r2SCAN gives a single N-for-O substitution in amorphous-phase InGaZnO$_{4}$ (O site with d(O–Zn) = 1.97 Å, d(O–Ga) = 2.01 Å and d(O–In) = 2.11, 2.54 Å in the defect-free cell, ε$_{F}$ at CBM, μ = ½E(N$_{2}$) and ½E(O$_{2}$)) (remark: a learned potential made the glass; not checked against measurements, and a related check on crystals missed; a single hole may be bound too weakly; one site in one model) a formation energy (charge 0) of 4.78 eV. optB88-vdW//rev-vdW-DF2 gives Ru(dmpd) adsorbed on Ru(10-11) (dmpd: 2,4-dimethylpentadienyl) (remark: the same calculation in rev-vdW-DF2 missed its lab check) a formation energy (against Ru(s), CH4(g) and H2(g)) of 4.62 eV. rev-vdW-DF2 predicts that Rh(111) with adsorbed CH$_{3}$CH$_{2}$CH$_{2}$C (remark: this method missed its lab check) has a formation energy (against CH4(g) and H2(g)) of 1.93 eV. RPBE//rev-vdW-DF2 predicts that MoH2Cp adsorbed on Mo(111) (remark: the same calculation in rev-vdW-DF2 missed its lab check) has a formation energy (against Mo(s), CH4(g) and H2(g)) of 4.04 eV. rev-vdW-DF2 gives IrH(PF3)2 adsorbed on Ir(111) (remark: this method missed its lab check; some starts fell apart, so it may be short-lived) a formation energy (against Ir(s), HF(g), PH3(g) and H2(g)) of -5.42 eV. r2SCAN+rVV10//rev-vdW-DF2 predicts that Mo(HCl)(NH$_{2}$)Cl$_{2}$ adsorbed on the Mo/N-terminated (001) surface of β-Mo$_{2}$N (remark: the same calculation in rev-vdW-DF2 missed its lab check; some starts fell apart, so it may be short-lived) has a formation energy (against Mo(s), HCl(g), NH3(g) and H2(g)) of -4.82 eV.